Relaxed structures from a DFT study of the P vacancy at the perfect screw dislocation in InP (F-43m)

They can include metastable forms and reference structures, such as a clean host or a free molecule. Learned potentials proposed many of the starting structures, and made any amorphous part.

The defect in the dipole's cell (In288P287, charge -2, net moment 1 μB), relaxed in r2SCAN:
575
Lattice="22.1075 -20.4519 2.0873 21.4886 20.4519 -2.0897 0 0 16.707" pbc="T T T"
In 31.321 10.638 -1.007
P 14.387 9.75 -0.848
P 28.904 9.816 -0.795
In 14.391 7.192 -0.731
In 16.798 10.607 -0.663
P 19.259 6.371 -0.552
P 26.511 6.402 -0.602
P 21.653 9.799 -0.576
In 24.064 10.668 -0.612
P 16.79 13.162 -0.647
In 26.46 14.101 -0.635
In 21.67 7.241 -0.524
P 24.05 13.228 -0.542
In 19.196 14.029 -0.529
In 19.296 3.819 -0.387
P 19.173 16.582 -0.371
In 21.57 17.461 -0.331
In 35.131 0.325 -0.032
In 42.326 0.41 0.013
P 21.472 20.008 -0.035
In 6.011 0.495 0.109
In 31.332 0.558 0.324
P 26.769 -3.799 0.391
In 14.701 -3.075 0.41
P 5.913 3.034 0.415
In 29.189 -2.912 0.477
In 37.395 3.756 0.492
P 12.348 -4.046 0.74
P 35.011 2.859 0.72
In 8.323 3.848 0.673
P 31.635 -7.201 0.827
In 12.284 -6.566 0.826
P 8.328 6.414 0.772
In 32.548 7.258 0.973
P 10.749 9.779 0.993
In 10.746 7.217 1.115
P 32.548 9.82 1.061
P 9.836 -7.25 1.192
In 34.03 -6.322 1.175
P 33.993 -3.743 1.236
In 13.173 10.599 1.214
P 30.112 6.517 1.285
In 27.702 10.684 1.324
P 13.237 2.891 1.371
In 30.131 3.982 1.369
P 15.618 6.343 1.395
P 18.018 9.761 1.441
P 27.698 13.254 1.415
In 15.579 14 1.441
P 11.155 -0.612 1.522
In 18.031 7.204 1.516
In 25.302 7.262 1.49
P 25.286 9.826 1.463
In 20.427 10.631 1.51
P 4.94 -3.789 1.646
In 36.428 -3.028 1.605
In 7.337 -2.88 1.568
In 15.636 3.784 1.571
P 22.888 6.396 1.57
P 20.411 13.188 1.559
In 22.818 14.058 1.564
P 20.511 2.963 1.733
P 27.752 3.015 1.656
In 22.919 3.838 1.728
P 22.782 16.613 1.74
In 13.468 0.383 2.001
In 27.733 0.448 2.002
P 18.219 -0.464 2.105
P 36.32 -0.493 2.064
P 25.352 -0.419 2.071
In 2.363 0.449 2.083
In 20.618 0.418 2.052
In 38.723 0.389 2.106
P 7.229 -0.358 2.175
P 20.796 -17.491 2.415
In 23.194 -16.607 2.418
P 23.11 -3.838 2.378
In 18.289 -3.014 2.378
In 25.518 -2.956 2.427
P 15.888 -3.89 2.525
P 38.658 2.929 2.534
In 4.709 3.871 2.521
P 23.178 -14.05 2.568
In 18.327 -13.261 2.62
In 25.584 -13.178 2.64
In 20.737 -9.826 2.614
P 20.731 -7.266 2.555
In 23.14 -6.391 2.555
P 15.921 -14.125 2.739
P 18.329 -10.697 2.676
P 25.59 -10.618 2.664
P 28.008 -7.179 2.702
In 15.896 -6.446 2.668
P 30.465 -3.747 2.676
In 11.038 -3.019 2.701
In 27.999 -9.735 2.799
P 9.551 3.119 2.833
In 13.487 -9.852 2.904
P 13.491 -7.295 2.931
In 30.432 -6.315 2.876
In 33.795 3.79 2.884
P 33.782 6.363 2.998
In 9.479 0.584 3.087
P 35.282 -7.303 3.241
In 31.272 0.625 3.191
In 31.33 10.68 3.185
In 8.626 -6.334 3.325
P 11.985 6.341 3.255
P 14.383 9.753 3.349
In 32.859 -2.986 3.429
P 31.355 3.164 3.441
In 11.989 3.773 3.382
In 28.905 7.306 3.412
P 28.906 9.865 3.409
P 8.663 -3.757 3.52
In 14.397 7.195 3.455
In 16.799 10.599 3.519
P 16.79 13.152 3.543
In 26.459 14.086 3.536
P 19.25 6.354 3.625
P 26.501 6.434 3.587
P 21.649 9.787 3.598
In 24.061 10.656 3.565
P 24.049 13.216 3.631
P 37.684 -3.903 3.665
P 16.863 2.923 3.713
In 26.533 3.873 3.724
In 21.663 7.228 3.651
In 19.193 14.03 3.657
In 3.694 -2.956 3.781
In 40.075 -3.021 3.825
P 24.128 3 3.839
In 19.279 3.796 3.795
P 19.162 16.583 3.827
In 21.559 17.465 3.859
P 40.011 -0.474 4.131
P 29.034 -0.346 4.099
In 16.917 0.385 4.135
P 14.473 -0.483 4.248
P 3.518 -0.421 4.167
P 21.82 -0.444 4.16
In 42.391 0.412 4.178
In 24.202 0.453 4.15
P 21.448 20.01 4.187
In 5.892 0.449 4.251
In 35.272 0.391 4.265
In 21.9 -2.992 4.446
P 24.418 -17.456 4.487
In 19.569 -16.652 4.533
P 19.499 -3.874 4.475
In 19.522 -6.428 4.64
P 26.748 -3.785 4.561
In 14.64 -3.03 4.588
In 29.155 -2.874 4.639
P 5.934 3.012 4.596
P 19.553 -14.091 4.693
P 26.798 -14.026 4.735
In 21.958 -13.215 4.664
P 21.956 -10.655 4.705
In 24.366 -9.781 4.739
P 17.118 -7.3 4.741
P 24.361 -7.222 4.664
P 32.963 -0.615 4.67
In 37.43 3.77 4.68
In 17.12 -9.858 4.78
In 26.773 -6.341 4.755
In 14.71 -13.279 4.863
In 29.207 -13.172 4.915
P 14.716 -10.721 4.947
P 29.207 -10.619 4.903
P 12.197 -3.771 4.892
P 35.035 2.898 4.894
In 8.319 3.957 4.895
P 31.635 -7.253 5.004
In 12.232 -6.367 4.999
P 8.311 6.487 4.964
In 31.63 -9.806 5.129
In 32.548 7.213 5.133
P 10.75 9.778 5.173
P 32.547 9.785 5.225
In 34.086 -6.557 5.346
In 10.752 7.222 5.29
P 9.832 -7.202 5.381
P 34.148 -4.045 5.387
In 13.173 10.585 5.431
P 30.123 6.439 5.47
In 27.684 10.694 5.522
P 13.217 2.827 5.585
In 30.134 3.873 5.584
P 15.609 6.317 5.579
P 18.017 9.75 5.621
P 25.275 9.824 5.649
P 27.676 13.253 5.606
In 15.575 13.982 5.635
In 7.36 -2.926 5.72
In 18.024 7.191 5.694
In 25.289 7.262 5.685
In 20.428 10.625 5.686
P 20.42 13.183 5.735
In 22.828 14.06 5.738
P 4.949 -3.808 5.815
In 36.494 -3.078 5.779
P 27.727 3.035 5.832
In 15.62 3.752 5.763
P 22.879 6.397 5.753
P 20.512 2.961 5.912
In 22.919 3.841 5.915
P 22.801 16.617 5.912
In 9.456 0.548 6.042
P 36.558 -0.551 6.212
P 18.217 -0.476 6.211
In 20.61 0.414 6.212
In 27.832 0.491 6.165
P 7.114 -0.418 6.302
P 25.425 -0.399 6.254
In 2.351 0.445 6.309
In 38.885 0.379 6.29
In 13.363 0.346 6.434
In 18.276 -3.023 6.541
P 20.802 -17.493 6.593
In 23.196 -16.613 6.593
P 23.108 -3.832 6.562
In 25.512 -2.941 6.606
P 23.179 -14.056 6.744
P 20.731 -7.263 6.739
In 23.14 -6.387 6.736
P 15.878 -3.907 6.659
P 38.678 2.913 6.712
In 4.701 3.867 6.676
In 18.332 -13.254 6.802
In 25.584 -13.182 6.82
P 25.579 -10.627 6.839
In 20.738 -9.822 6.796
In 15.892 -6.463 6.829
P 30.401 -3.808 6.807
P 15.928 -14.117 6.928
P 18.33 -10.692 6.862
P 27.984 -7.214 6.869
P 32.974 -0.638 6.925
In 13.48 -9.865 7.04
In 27.993 -9.769 6.97
P 13.478 -7.304 7.028
In 30.401 -6.359 7.035
P 9.541 2.984 6.965
In 11.042 -3.126 7.135
In 33.755 3.749 7.092
P 33.769 6.331 7.171
In 32.847 -3.152 7.36
P 11.969 6.34 7.432
In 31.321 10.64 7.356
P 35.276 -7.323 7.497
In 8.603 -6.349 7.523
In 11.941 3.776 7.537
P 14.391 9.73 7.542
P 11.154 -0.61 7.613
P 31.352 2.967 7.613
In 14.391 7.175 7.638
In 28.91 7.274 7.579
P 28.899 9.834 7.582
P 8.612 -3.79 7.737
In 16.802 10.592 7.701
In 24.061 10.669 7.748
P 16.798 13.143 7.729
In 26.459 14.103 7.726
P 19.257 6.371 7.806
P 26.502 6.417 7.77
In 21.667 7.241 7.835
P 21.65 9.798 7.78
P 24.049 13.229 7.815
In 19.199 14.021 7.831
P 37.666 -3.93 7.883
P 16.893 2.933 7.897
In 26.543 3.855 7.939
In 40.046 -3.023 8.024
In 3.713 -2.945 7.95
P 24.131 2.992 8.024
In 19.295 3.819 7.973
P 19.175 16.571 7.998
In 21.568 17.455 8.029
In 35.156 0.251 8.238
P 3.614 -0.405 8.349
P 21.817 -0.433 8.342
P 28.957 -0.425 8.299
In 17.113 0.405 8.309
In 24.232 0.443 8.332
P 21.477 20 8.343
P 14.778 -0.532 8.401
P 39.944 -0.49 8.414
In 42.325 0.4 8.403
In 6.012 0.494 8.466
In 31.323 0.513 8.516
In 21.892 -2.983 8.627
P 24.406 -17.457 8.673
In 19.577 -16.648 8.715
P 19.485 -3.865 8.651
P 26.724 -3.814 8.727
In 21.959 -13.22 8.841
P 24.352 -7.236 8.841
In 19.51 -6.423 8.819
In 14.703 -3.075 8.767
In 29.138 -2.947 8.821
P 5.913 3.033 8.773
In 37.382 3.721 8.844
P 19.556 -14.092 8.87
P 26.797 -14.028 8.915
P 21.954 -10.662 8.883
In 24.362 -9.79 8.918
P 17.101 -7.294 8.922
In 26.762 -6.363 8.928
In 14.691 -13.273 9.045
In 17.103 -9.857 8.961
P 35.003 2.787 9.048
In 8.323 3.849 9.029
In 29.2 -13.156 9.126
P 14.688 -10.701 9.123
P 29.205 -10.607 9.093
P 12.349 -4.046 9.097
P 8.328 6.415 9.129
P 31.62 -7.244 9.172
In 12.285 -6.566 9.183
In 31.634 -9.798 9.307
In 32.558 7.209 9.309
P 10.746 9.784 9.352
P 32.549 9.78 9.404
In 34.022 -6.395 9.523
In 10.746 7.222 9.472
P 9.836 -7.249 9.55
P 33.994 -3.841 9.554
P 30.136 6.427 9.638
In 13.163 10.623 9.586
P 13.235 2.892 9.728
In 30.191 3.869 9.738
In 27.698 10.69 9.697
P 15.617 6.342 9.764
P 18.019 9.758 9.807
P 25.282 9.83 9.825
P 27.696 13.258 9.778
In 15.569 14.022 9.795
In 36.408 -3.005 9.927
In 7.338 -2.877 9.925
P 11.153 -0.611 9.876
In 15.634 3.783 9.931
P 22.883 6.398 9.93
In 18.03 7.203 9.876
In 25.295 7.268 9.86
In 20.427 10.63 9.869
P 20.413 13.185 9.92
In 22.819 14.058 9.921
P 4.941 -3.788 10.003
P 27.779 2.991 10.011
P 20.511 2.961 10.092
In 22.918 3.84 10.095
P 22.786 16.611 10.098
In 2.363 0.448 10.446
In 13.465 0.384 10.356
In 20.619 0.416 10.42
In 27.881 0.43 10.431
P 18.219 -0.467 10.465
P 36.09 -0.55 10.477
P 7.234 -0.356 10.531
P 25.454 -0.408 10.453
In 38.515 0.316 10.48
P 23.117 -3.836 10.736
In 18.29 -3.018 10.736
P 20.782 -17.501 10.786
In 23.181 -16.616 10.78
In 25.528 -2.952 10.79
P 23.168 -14.059 10.926
P 20.73 -7.271 10.911
In 23.139 -6.39 10.913
P 15.888 -3.896 10.881
P 38.595 2.878 10.906
In 4.709 3.875 10.878
In 18.316 -13.276 10.977
In 25.574 -13.19 10.997
P 18.323 -10.71 11.032
P 25.575 -10.632 11.018
In 20.73 -9.831 10.971
P 27.98 -7.206 11.048
In 15.894 -6.453 11.024
P 30.381 -3.81 10.969
P 15.911 -14.154 11.092
In 11.037 -3.019 11.056
In 27.983 -9.755 11.152
In 30.402 -6.351 11.211
P 9.554 3.125 11.189
In 13.484 -9.868 11.257
P 13.489 -7.308 11.285
In 33.768 3.736 11.256
P 33.775 6.32 11.342
In 31.841 0.185 11.392
In 9.484 0.59 11.443
In 32.728 -2.759 11.533
In 31.332 10.659 11.528
P 35.267 -7.276 11.621
P 11.985 6.353 11.612
In 8.626 -6.334 11.682
P 31.408 2.843 11.729
In 11.99 3.782 11.738
P 14.378 9.777 11.714
In 14.393 7.214 11.816
In 28.931 7.256 11.756
P 28.914 9.826 11.757
P 8.663 -3.757 11.876
P 26.513 6.418 11.938
In 16.796 10.617 11.876
In 24.058 10.659 11.924
P 16.781 13.171 11.9
In 26.457 14.092 11.893
P 37.652 -3.888 12.014
P 19.249 6.354 11.982
In 21.659 7.231 12.008
P 21.648 9.789 11.956
P 24.049 13.219 11.988
In 19.188 14.036 12.01
In 3.695 -2.954 12.136
P 16.861 2.919 12.068
In 19.275 3.797 12.15
In 26.558 3.854 12.076
In 40.043 -3.022 12.179
P 24.144 2.992 12.192
P 19.155 16.589 12.175
In 21.552 17.467 12.208
P 39.946 -0.476 12.462
P 3.528 -0.419 12.523
P 21.849 -0.443 12.515
P 29.329 -0.356 12.452
In 16.909 0.382 12.488
In 24.244 0.443 12.506
In 42.335 0.406 12.523
P 21.442 20.014 12.516
P 14.466 -0.487 12.602
In 5.899 0.455 12.606
P 24.417 -17.457 12.845
P 19.507 -3.876 12.831
In 21.911 -2.992 12.806
In 19.51 -16.686 12.895
P 26.767 -3.786 12.917
In 14.637 -3.034 12.942
P 5.942 3.019 12.949
In 21.938 -13.229 13.02
P 24.364 -7.224 13.019
In 19.522 -6.432 12.996
In 29.182 -2.874 12.983
In 34.429 0.358 12.964
P 19.532 -14.116 13.05
P 26.802 -14.021 13.09
P 21.949 -10.666 13.061
In 17.113 -9.869 13.135
In 24.359 -9.784 13.094
P 17.117 -7.309 13.096
In 26.779 -6.34 13.109
In 37.352 3.725 13.053
In 14.7 -13.306 13.22
P 12.195 -3.778 13.245
In 8.325 3.97 13.249
In 29.211 -13.158 13.27
P 14.71 -10.742 13.3
P 29.216 -10.603 13.256
P 31.635 -7.21 13.349
P 34.935 2.931 13.347
P 8.319 6.503 13.318
In 12.23 -6.375 13.351
In 31.637 -9.767 13.482
In 32.548 7.194 13.477
P 10.751 9.812 13.526
P 34.043 -3.804 13.625
In 10.757 7.25 13.644
P 32.544 9.77 13.572
P 9.832 -7.22 13.729
In 34.046 -6.351 13.655
P 30.151 6.333 13.79
In 13.158 10.674 13.766
P 13.218 2.829 13.937
In 30.211 3.729 13.868
P 15.611 6.32 13.928
In 27.689 10.685 13.859
In 18.023 7.197 14.048
In 25.295 7.255 14.028
P 18.018 9.756 13.972
P 25.279 9.819 13.998
In 20.428 10.63 14.04
P 27.679 13.245 13.953
In 15.558 14.038 13.975
In 36.432 -2.979 14.091
In 7.361 -2.924 14.074
In 15.62 3.754 14.115
P 22.881 6.396 14.102
P 20.419 13.188 14.086
In 22.826 14.064 14.091
P 4.95 -3.805 14.17
P 27.766 2.994 14.165
P 20.513 2.961 14.26
In 22.921 3.84 14.256
P 22.799 16.621 14.26
In 9.46 0.553 14.396
P 36.38 -0.457 14.504
In 20.605 0.412 14.548
In 27.958 0.448 14.464
P 18.214 -0.48 14.557
P 25.505 -0.399 14.592
In 38.752 0.385 14.582
P 7.119 -0.416 14.656
In 2.347 0.45 14.652
In 13.36 0.347 14.787
P 20.783 -17.498 14.944
In 23.181 -16.615 14.943
P 23.132 -3.829 14.921
In 18.276 -3.025 14.891
P 15.877 -3.91 15.01
In 25.543 -2.939 14.965
In 4.704 3.874 15.025
P 23.177 -14.056 15.096
P 20.736 -7.265 15.094
In 23.147 -6.385 15.092
P 38.659 2.918 15.069
In 18.309 -13.269 15.156
In 25.584 -13.176 15.171
P 18.326 -10.702 15.216
P 25.589 -10.618 15.192
In 20.733 -9.826 15.15
P 28.008 -7.189 15.225
In 15.889 -6.467 15.181
P 30.453 -3.751 15.17
P 15.906 -14.144 15.288
In 28.003 -9.746 15.322
P 9.544 2.99 15.316
In 13.476 -9.874 15.391
P 13.476 -7.311 15.379
In 30.426 -6.303 15.39
In 11.041 -3.128 15.487
P 33.033 -0.391 15.466
In 33.721 3.826 15.487
P 33.756 6.394 15.556
In 32.873 -2.899 15.698
P 35.242 -7.213 15.811
P 11.971 6.348 15.779
In 8.604 -6.355 15.87
In 11.944 3.782 15.887
In 28.923 7.25 15.876
P 11.153 -0.611 15.966
P 31.336 3.002 16.036
P 8.612 -3.795 16.088
P 37.634 -3.864 16.202
P 16.895 2.933 16.246
In 3.711 -2.941 16.302
In 26.554 3.838 16.256
In 40.034 -3.011 16.364
P 24.134 2.992 16.36
In 24.22 0.441 16.626
P 39.935 -0.466 16.683
P 3.611 -0.402 16.693
P 21.808 -0.435 16.672
P 28.978 -0.402 16.679
In 17.113 0.405 16.656
P 14.778 -0.533 16.751
P 24.409 -17.452 17.017
P 19.486 -3.863 17.002
In 21.893 -2.983 16.972
In 19.559 -16.649 17.064
P 19.554 -14.09 17.22
In 21.957 -13.217 17.191
P 21.96 -10.658 17.235
P 24.368 -7.227 17.196
In 19.512 -6.421 17.17
P 26.804 -14.019 17.265
In 17.105 -9.851 17.312
In 24.369 -9.783 17.27
P 17.102 -7.288 17.274
In 26.781 -6.349 17.284
In 14.689 -13.259 17.399
P 29.216 -10.587 17.445
In 29.206 -13.14 17.478
P 14.69 -10.688 17.477
In 31.641 -9.764 17.664
